crystal & case & functional & mean bond length from Ba to the ligand's carboxyl O [Å] & mean bond length from Ba to water [Å] & number of hydrogen bonds donated to the outer waters & number of hydrogen bonds accepted from the outer waters \\
\hline
[Ba(C$_{2}$H$_{4}$NO$_{2}$)(H$_{2}$O)$_{8}$]+ (solvent: water) & tricapped trigonal prismatic, singlet, ligand bound by 1 carboxyl O; ligand, in any protonation state: glycinate & B3LYP-D4/C-PCM with 12 explicit outer waters & 2.855 & 2.900 & 11 & 6 \\